Computed values

## Mg<sub>4</sub>Cd<sub>2</sub>P<sub>2</sub>ICl<sub>5</sub> [I4/mmm]
DFT-PBE results
ρ: 3.541 g cm⁻³
mean distance to the closest neighbouring atom: 2.605 angstrom
lattice constant a: 7.921 angstrom
c-axis lattice parameter: 10.29 angstrom
mean nearest-neighbour (NN) distance of chlorine for a coordination number of 4: 2.689 angstrom
mean nearest-neighbour (NN) distance of iodine for a coordination number of 4: 2.903 angstrom

## PdPtSiGe [Pmc2<sub>1</sub>]
DFT-PBEsol results
ρ: 10.87 g cm⁻³
mean distance to the closest neighbouring atom: 2.456 angstrom
lattice constant a: 3.601 angstrom
b-axis lattice constant: 6.079 angstrom
c-axis lattice parameter: 5.616 angstrom
mean nearest-neighbour (NN) distance of germanium for a coordination number of 6: 2.545 angstrom

## Sr<sub>4</sub>Al<sub>6</sub>O<sub>13</sub> [I-43m]
DFT-PBEsol results
ρ: 3.220 g cm⁻³
mean distance to the closest neighbouring atom: 1.906 angstrom
lattice constant a: 9.057 angstrom
mean nearest-neighbour (NN) distance of strontium for a coordination number of 4: 2.433 angstrom

## Na2TaNbO6 [C2]
DFT-PBE results
ρ: 4.933 g cm⁻³
mean distance to the closest neighbouring atom: 2.050 angstrom
lattice constant a: 5.204 angstrom
b-axis lattice constant: 9.719 angstrom
c-axis lattice parameter: 5.649 angstrom
β (conventional cell): 101.5 °